DFT results

crystal, case, theory, remark, result
alpha-quartz SiO₂(10-10) carrying 7.6 vicinal silanols per square nanometre, "band of the O-H stretch of hydrogen-bonded OH bonded to Si (the higher in wavenumber of 2 such; one mode per cell) at the reacting site after the step O-H* + HfCl4 → O-HfCl3* + HCl, 1.3 nm² surface cell", PBEsol, such values missed their lab check in r2SCAN+rVV10; the product may have lower forms, harmonic frequency 3325 cm^-1
bare m-HfO₂(-111), "band of the Hf-Cl stretch of Cl bonded to Hf (one mode per cell) at the reacting site before the step HfCl3* → HfCl2* + Cl* (earlier: HfCl4 dissociates at its bond to Cl), 1.3 nm² surface cell", rev-vdW-DF2, such values missed their lab check in r2SCAN+rVV10, harmonic frequency 389 cm^-1
H/Si(100)-(2×1) at 1 ML coverage (one H on each dimerized Si), "band of the Si-C stretch of CH2 bonded to C and Si (one mode per cell) at the reacting site after the step Si-H* + Si(nPr)Cl3 → Si-Si(nPr)Cl2* + HCl, 1.2 nm² surface cell", r2SCAN+rVV10, the product may have lower forms, harmonic frequency 737 cm^-1; harmonic wavenumber after deuteration (H → D) 662 cm^-1
"β-Si₃N₄(0001) (NH₂: 6.0 nm⁻², NH: 6.0 nm⁻²)", "band of the symmetric N-H stretch of NH2 bonded to Hf (one mode per cell) at the reacting site before the step N-Hf(NH2)(NEtMe)2* + NH3 → N-Hf(NH2)2(NEtMe)* + HNEtMe (earlier: Hf(NEtMe)4 binds at N-H and loses NEtMe as HNEtMe, then NH3 replaces the grafted group's NEtMe with NH2, releasing HNEtMe), 1.5 nm² surface cell", PBEsol, such values missed their lab check in r2SCAN+rVV10, harmonic frequency 3398 cm^-1
amorphous InGaZnO₄ surface with 6.9 OH groups per nm², "band of the bend of OH bonded to Ga (mixed with the bend of OH bonded to Ga and Hf; the lower in wavenumber of 2 such; one mode per cell) at the reacting site after the step O-HfCl3* + H2O → O-HfCl2(OH)* + HCl (earlier: HfCl4 binds at O-H and loses Cl as HCl), 1.2 nm² surface cell", PBEsol, "such values missed their lab check in r2SCAN+rVV10; one small patch, and a learned potential made the glass; other bonds also changed, which the equation doesn't show; the product may have lower forms", harmonic frequency 823 cm^-1